Computed values

* a-InGaZnO4, one He atom: PBE0-D3(BJ) on r²SCAN+rVV10 geometries (remark: not checked against measurements; a learned potential made the glass; in some cells the energy may include a settling of the glass) barrier to permeation (highest point of the easiest path through the glass, relative to the free gas, median over 5 cells) 1.49 eV, barrier to diffusion (highest point of the easiest path through the glass, relative to the lowest site, median over 5 cells) 1.18 eV